First-principles data

When W<sub>3</sub>Si<sub>4</sub> in I4/mmm, no. 139 is calculated with HISS+SOC, the DOS within ~0.2 eV of E<sub>F</sub> is 0.143 states/eV per atom.
When Zr4Si2CN in P-3m1 (-1.5% biaxial strain in the (0001) plane) is calculated with DFT-r2SCAN, the DOS within ~0.2 eV of E<sub>F</sub> is 0.333 states/eV per atom, the E(ε) − E(0) is 5.741 meV/atom and the direction-averaged in-plane stress σ<sub>ip</sub> (positive for tension) is -3.999 GPa.
We ran DFT-r2SCAN on MnP-type PdSi in Pnma (-3.6% uniaxial strain along [001], other dimensions held) and found that its DOS within ~0.2 eV of E<sub>F</sub> is 0.259 states/eV per atom, its E(ε) − E(0) is 16.27 meV/atom and its uniaxial stress σ (positive in tension) is -10.09 GPa.
We ran HISS on CaYB2O6 in R-3 (remark: doubtful: the average over energy may be far from the value at the Fermi level itself, and can even change the other way) and found that its DOS within ~0.2 eV of E<sub>F</sub> is 0.578 states/eV per atom.
We ran r²SCAN+SOC on Ta2Se3 in P21/m (-1% biaxial strain in the (010) plane) and found that its DOS within ~0.2 eV of E<sub>F</sub> is 0.369 states/eV per atom, its E(ε) − E(0) is 1.965 meV/atom and its direction-averaged in-plane stress σ<sub>ip</sub> (positive for tension) is -1.560 GPa.
When PtV2Si2 in P4/mbm (on the lattice of PtNi2Si2) is calculated with HSEsol+SOC, the DOS within ~0.2 eV of E<sub>F</sub> is 0.343 states/eV per atom.
We ran DFT-PBEsol on Co<sub>2</sub>PdPt<sub>5</sub> in I4/mmm, no. 139 (uniaxial [001] strain of -1.2%) and found that its DOS within ~0.2 eV of E<sub>F</sub> is 1.354 states/eV per atom, its spin polarisation of the electronic states near the Fermi level is -46.08 %, its max. atomic spin moment m<sub>s</sub> is 1.933 Bohr magnetons and its uniaxial stress σ (positive in tension) is -2.582 GPa.
We ran DFT-PBEsol on TaW2MoAs4 in Pmm2 and found that its DOS within ~0.2 eV of E<sub>F</sub> is 0.517 states/eV per atom, its G<sub>Hill</sub> is 113.5 GPa, its E<sub>VRH</sub> is 287.6 GPa, its Voigt-Reuss-Hill Poisson ratio ν<sub>VRH</sub> is 0.267, its v<sub>L</sub> (polycrystal) is 5.423 km/s and its polycrystalline shear wave velocity is 3.058 km/s.
We ran DFT-PBEsol on YAu2Al in Fm-3m and found that its DOS within ~0.2 eV of E<sub>F</sub> is 0.422 states/eV per atom, its c<sub>11</sub> is 137.3 GPa, its c<sub>12</sub> is 102.8 GPa and its c<sub>44</sub> is -7.33 GPa.
We ran DFT-HSE06 on Ca<sub>2</sub>YZn<sub>3</sub> in P4/mmm, no. 123 and found that its DOS within ~0.2 eV of E<sub>F</sub> is 0.599 states/eV per atom.
We ran DFT (LDA) on CdCu in P-6m2, no. 187 (lattice fixed to that of AuCu) and found that its DOS within ~0.2 eV of E<sub>F</sub> is 0.290 states/eV per atom and its mean magnitude of the group velocity on the Fermi surface is 11.91 10⁵ m/s.
We ran r²SCAN+SOC on Nb<sub>4</sub>RuMo<sub>3</sub> in P4/mmm, no. 123 and found that its DOS within ~0.2 eV of E<sub>F</sub> is 0.585 states/eV per atom.
We ran DFT-HSE06 on Mg4IrNiIn2 in P-6m2 and found that its DOS within ~0.2 eV of E<sub>F</sub> is 0.449 states/eV per atom.
When RuAgGaAl in F-43m, no. 216 is calculated with r²SCAN+D3(BJ)-ATM, the DOS within ~0.2 eV of E<sub>F</sub> is 0.451 states/eV per atom and the mean magnitude of the group velocity on the Fermi surface is 6.587 10⁵ m/s.
When TiCu2Ga in Fm-3m is calculated with DFT-r2SCAN, the DOS within ~0.2 eV of E<sub>F</sub> is 0.397 states/eV per atom, the mean magnitude of the group velocity on the Fermi surface is 5.252 10⁵ m/s, the directionally averaged bare plasma frequency is 4.846 eV and the mean ρ<sub>0</sub> × λ over crystal directions is 11.54 10⁻¹⁶ Ω m².
When Sc2TiN2 in R-3m (on the lattice of Sc2ZrN2) is calculated with MS0, the DOS within ~0.2 eV of E<sub>F</sub> is 0.412 states/eV per atom.
When In<sub>2</sub>As in P6<sub>3</sub>/mmc, no. 194 is calculated with DFT (LDA) (remark: doubtful), the DOS within ~0.2 eV of E<sub>F</sub> is 0.361 states/eV per atom.
When Zr<sub>4</sub>HfRu in P4/mmm, no. 123 is calculated with r²SCAN+rVV10, the DOS within ~0.2 eV of E<sub>F</sub> is 0.963 states/eV per atom.
We ran GFN1-xTB (tight binding) on Si<sub>2</sub>Ge<sub>3</sub>C in Imm2, no. 44 and found that its DOS within ~0.2 eV of E<sub>F</sub> is 0.028 states/eV per atom.
We ran rVV10 on VO2At in Cmcm (on the lattice of TaO2At) and found that its DOS within ~0.2 eV of E<sub>F</sub> is 0.458 states/eV per atom.
When Zn3STe2 in P-3m1 is calculated with DFT-PBEsol, the DOS within ~0.2 eV of E<sub>F</sub> is 0.345 states/eV per atom.
When Hf<sub>2</sub>TaSe<sub>4</sub>Te<sub>2</sub> in P3m1, no. 156 is calculated with v2-sregTM, the DOS within ~0.2 eV of E<sub>F</sub> is 0.372 states/eV per atom.
We ran DFT-HSE06 on MoPd<sub>2</sub> in Cmcm, no. 63 and found that its DOS within ~0.2 eV of E<sub>F</sub> is 0.396 states/eV per atom.
We ran DFT-r2SCAN on In<sub>2</sub>GaNAs<sub>2</sub> in P3m1, no. 156 and found that its DOS within ~0.2 eV of E<sub>F</sub> is 0.085 states/eV per atom.